First-principles data

orthorhombic RhCo₅Mo₂ [Amm2] / HISS (remark: doubtful: it includes the strain energy of another functional's geometry) / mixing energy relative to MoCo₃ and MoRh₃ in the P63/mmc structure -149.9 meV per atom